DFT results

## cubic zirconium dodecaboride (110)/cubic lutetium titanate (110) interface
r²SCAN+rVV10 with HSE06 band edges results
remark: this method failed a lab check: a barrier's change between two metals on one substrate
n-SBH: 0.43 eV
p-SBH: 3.84 eV

## rhodium ditelluride/4H-SiC(0001) Schottky contact
r²SCAN with HSE06 band edges results
remark: this method failed its lab check
n-SBH: 1.36 eV
p-SBH: 1.78 eV